Within r²SCAN, hexagonal LiCdF$_{3}$ (P6$_{3}$22) is found to have an electron band mass of 0.56 m_0.
trigonal Rb$_{2}$Pt(OH)$_{6}$ (P$\bar{3}$) was studied in r2SCAN+rVV10, where its electron band mass equals 3.90 m_0.
Within r²SCAN, EuCrO4(OH) (P21/c) is found to have an electron band mass of 38.00 m_0.
Within r2SCAN+rVV10, C11H11NO3S2 (P-1) is found to have an electron band mass of 6.60 m_0.
K3Pr2TbSe6 (C2/m) was studied in r2SCAN+rVV10, where its electron band mass equals 0.53 m_0.
Within r2SCAN+U, tetragonal MnFeCrO$_{4}$ (P4$_{1}$22) is found to have an electron band mass of 23.00 m_0.
Within r2SCAN+rVV10, Rb2HfSb2O6 (C2/m) is found to have an electron band mass of 1.10 m_0.
Within r2SCAN+rVV10, C15H16N2O4S (P-1) is found to have an electron band mass of 13.00 m_0.
trigonal Tl$_{3}$Ca$_{2}$HgF$_{9}$ (P$\bar{3}$m1) was studied in r²SCAN, where its electron band mass equals 0.97 m_0.
tetragonal Li$_{2}$AgPO$_{4}$ (I$\bar{4}$2m) was studied in r²SCAN, where its electron band mass equals 0.49 m_0.
Within r²SCAN, monoclinic Ba$_{3}$Er$_{2}$Cu$_{2}$PtO$_{10}$ (C2/m) is found to have an electron band mass of 28.00 m_0.
Within r2SCAN+rVV10, rhombohedral Cs$_{3}$Sc$_{3}$ZrS$_{8}$ (R$\bar{3}$m) is found to have an electron band mass of 0.65 m_0.
Within r2SCAN+rVV10, tetragonal Sr$_{3}$SnSe$_{4}$ (P4/mmm) is found to have an electron band mass of 0.18 m_0.
orthorhombic KSrP (Pnma) was studied in r2SCAN+rVV10, where its electron band mass equals 0.28 m_0.
orthorhombic C$_{8}$N$_{2}$F$_{4}$ (P2$_{1}$2$_{1}$2$_{1}$) was studied in r2SCAN+rVV10, where its electron band mass equals 4.20 m_0.
Within r2SCAN+rVV10, AsBrZn2 (I-42d, No. 122) is found to have an electron band mass of 0.15 m_0.
Within r²SCAN, Y3IrO7 (P21/m) is found to have an electron band mass of 4.50 m_0.
Within r²SCAN, SrCa3(CO3)4 (R32) is found to have an electron band mass of 1.50 m_0.
KTlRuCl6 (C2) was studied in r2SCAN+rVV10, where its electron band mass equals 17.00 m_0.
trigonal LiBiSnCl$_{6}$ (P$\bar{3}$1c) was studied in r2SCAN+rVV10, where its electron band mass equals 0.98 m_0.
Within r²SCAN, rhombohedral Ba$_{2}$LaTaO$_{6}$ (R$\bar{3}$) is found to have an electron band mass of 0.95 m_0.
Within r²SCAN, monoclinic K$_{3}$Ta$_{2}$AsS$_{11}$ (Cc) is found to have an electron band mass of 2.10 m_0.
monoclinic Tl$_{3}$CmS$_{3}$ (P2$_{1}$/m) was studied in r2SCAN+rVV10, where its electron band mass equals 0.33 m_0.
Within r²SCAN, SrLaZnRuO6 (Pc) is found to have an electron band mass of 16.00 m_0.
Within r2SCAN+rVV10, triclinic IBrCl (P1) is found to have an electron band mass of 7.60 m_0.
Within r2SCAN+rVV10, monoclinic C$_{17}$H$_{11}$MnN$_{5}$S$_{2}$ (C2/c) is found to have an electron band mass of 1.80 m_0.
triclinic C$_{16}$H$_{12}$Br$_{2}$CuN$_{8}$ (P$\bar{1}$) was studied in r2SCAN+rVV10, where its electron band mass equals 8.00 m_0.
Within r2SCAN+rVV10, monoclinic LiTl$_{3}$Pa$_{2}$Te$_{6}$ (C2/m) is found to have an electron band mass of 7.60 m_0.
orthorhombic holmium aluminate (Pnma) was studied in r²SCAN, where its electron band mass equals 1.70 m_0.
Within r2SCAN+rVV10, tetragonal SrPdTe (I4$_{1}$md) is found to have an electron band mass of 0.97 m_0.
Na2ErSbTe4 (P2/m) was studied in r2SCAN+rVV10, where its electron band mass equals 0.23 m_0.
orthorhombic LiInSnO$_{4}$ (Imma) was studied in r²SCAN, where its electron band mass equals 0.35 m_0.